{"compound": "Mn3NPt", "space_group": "P-4m2, no. 115", "system": "neutral v_Pt defect, 40-atom host supercell", "method": "PBEsol+DMFT", "largest lasting moment of a d shell in the paramagnet [μB]": 3.294, "largest instantaneous moment of a d shell [μB]": 3.522}
{"compound": "CoCu5Pt4", "space_group": "P-1, no. 2", "system": "(100) slab, 8.5-Å-thick slab", "method": "PBEsol", "magnetic moment [μB per atom]": 0.3}
{"compound": "scheelite-type O4VY", "system": "Cu_V defect, 1 in every 4 substituted", "method": "HSE06", "remark": "doubtful", "theoretical widest gap near the Fermi level [eV]": 1.232, "measured": "undoped O4VY (I41/amd): band gap 3.8 eV"}
{"compound": "CSi15", "space_group": "Cmm2, no. 35", "system": "neutral Cu_i defect, 32-atom host supercell", "method": "HSE06", "theoretical widest gap near the Fermi level [eV]": 0.398, "theoretical gap between filled and empty levels [eV]": 0.000}